DFT-r2SCAN run on As_Al defect near the Al2O3/In0.5Ga0.5As(001) interface with cation termination, 5.8 Å into the amorphous Al2O3 from interface 1, the upper cation-terminated (001) face of In0.5Ga0.5As against Al2O3, at a site bonded to 5 O (remark: one site in one model; one charge is only metastable; includes a wider rearrangement of the stack; not converged with the cell's size; the same calculation in HSE06 missed its lab check) finished: transition level above valence band of In0.5Ga0.5As (+2/0) = -0.66 eV, transition level above valence band of In0.5Ga0.5As (+1/0) = -1.57 eV